Relaxed structures from a DFT study of an adlayer of CH3O on Al/Cu-terminated θ-CuAl2(101)

They can include metastable forms and reference structures, such as a clean host or a free molecule. Learned potentials proposed many of the starting structures, and made any amorphous part.

A slab (Al48C16Cu24H48O16), relaxed in rev-vdW-DF2 with the first 30 atoms held:
152
Lattice="12.0884 0 0 -3.0221 11.6434 0 0 0 25" pbc="T T F"
Al 3.979 2.763 6
Al 10.023 2.763 6
Al 0.957 6.644 6
Al 7.001 6.644 6
Al -2.065 10.525 6
Al 3.979 10.525 6
Cu 0 1.254 6.348
Cu 6.044 1.254 6.348
Cu 3.022 5.135 6.348
Cu 9.066 5.135 6.348
Cu 0 9.016 6.348
Cu 6.044 9.016 6.348
Al 0.957 3.626 6.696
Al 7.001 3.626 6.696
Al 3.979 7.507 6.696
Al 10.023 7.507 6.696
Al 0.957 11.388 6.696
Al 7.001 11.388 6.696
Al 2.065 1.235 7.896
Al 8.11 1.235 7.896
Al -0.957 5.116 7.896
Al 5.088 5.116 7.896
Al 2.065 8.997 7.896
Al 8.11 8.997 7.896
Cu 3.022 3.607 8.244
Cu 9.066 3.607 8.244
Cu 0 7.488 8.244
Cu 6.044 7.488 8.244
Cu 3.022 11.369 8.244
Cu 9.066 11.369 8.244
Al 1.948 5.969 8.431
Al 11.117 2.118 8.532
Al 8.116 5.957 8.508
Al 4.986 2.071 8.599
Al -0.92 9.852 8.56
Al 5.086 9.877 8.571
Al 6.982 3.554 9.62
Al 10.057 7.385 9.681
Al 3.937 7.469 9.659
Al 0.969 11.384 9.769
Al 0.981 3.672 9.855
Al 7.105 11.437 9.86
Cu 6.102 5.876 10.072
Cu 9.04 9.765 10.072
Cu 3.045 9.846 10.224
Cu 8.949 2.086 10.263
Cu -0.077 5.936 10.317
Al 1.067 0.344 10.382
Cu 2.978 2.126 10.442
Al 10.267 4.224 10.441
Al 1.138 8.112 10.377
Al 7.022 8.109 10.492
Al 6.812 0.784 10.582
Al 4.161 4.415 10.592
Cu 2.323 5.929 10.825
Cu 11.391 2.009 11.084
Al 5.174 10.225 11.33
Al -0.932 9.575 11.414
Al 8.319 5.704 11.549
Cu 8.974 8.177 11.769
Cu 6.326 4.333 11.931
O 5.942 8.684 11.909
Cu 2.966 0.156 11.999
Cu 9.153 0.606 12.137
O 5.979 1.228 12.235
Al 1.577 9.917 12.203
Al 4.591 2.45 12.337
Al 1.342 2.229 12.487
Al -0.916 6.619 12.502
H 4.413 7.471 12.655
Al 8.322 2.991 12.859
C 5.366 7.922 12.979
O -1.32 8.398 12.966
Al 2.041 5.498 13.104
O 9.498 6.027 13.163
H 3.578 11.112 13.163
H 6.059 7.118 13.264
C 6.072 0.402 13.401
Al 10.784 1.769 13.426
O 1.553 3.765 13.523
H 5.05 0.171 13.741
O 2.156 1.112 13.692
O 0.386 6.241 13.765
H 5.199 8.596 13.831
O 1.817 9.24 13.817
O 9.909 3.311 13.898
H 8.404 7.633 13.991
H 6.633 0.905 14.188
O 4.596 2.787 14.213
Al 5.945 4.039 14.242
C 8.743 6.614 14.245
C -1.452 9.06 14.244
H -2.324 9.722 14.195
Al 6.503 11.089 14.298
O 3.163 5.726 14.433
H 7.851 6 14.442
H -0.524 9.606 14.429
O 7.378 2.902 14.531
O 7.545 9.691 14.615
H 3.266 7.793 14.667
H -2.245 11.569 14.711
C 1.736 0.439 14.86
C 1.183 3.62 14.903
O 10.644 0.836 15.041
H 10.69 4.885 14.972
H -1.613 8.333 15.044
H 0.743 2.63 15.063
C 10.031 4.027 15.125
C 0.39 6.75 15.121
H 0.624 7.814 15.102
C 2.036 9.812 15.082
H 3.028 10.281 15.149
H 0.43 4.363 15.166
H 9.341 6.648 15.165
C 3.566 6.863 15.163
H -0.529 11.344 15.154
H 4.298 1.021 15.308
H 4.66 6.86 15.292
H 1.272 10.574 15.342
C 4.288 2.107 15.442
O 5.136 10.995 15.393
H 2.061 3.76 15.546
H 9.053 4.387 15.457
H -0.59 6.583 15.593
H 1.633 1.132 15.71
O 6.02 4.968 15.705
H 1.153 6.223 15.703
H 8.695 1.934 15.816
H 3.302 2.41 15.806
C 7.692 2.367 15.828
H 6.841 8.11 15.797
C 7.502 9 15.844
H 10.452 3.38 15.91
H 1.985 9.039 15.87
H 6.989 1.565 16.089
H 8.514 8.646 16.121
H 5.033 2.374 16.204
H 3.122 6.858 16.181
C 11.067 0.842 16.407
H -0.349 1.688 16.609
H 7.627 3.171 16.578
H 8.576 11.55 16.644
H 7.149 9.621 16.686
C 4.848 10.691 16.727
H 4.263 4.796 16.828
C 5.348 4.983 16.935
H 4.752 9.6 16.896
H 3.884 11.149 17.029
H 10.19 0.932 17.068
H 5.468 5.967 17.424
H 5.612 11.067 17.436
H 5.756 4.217 17.628
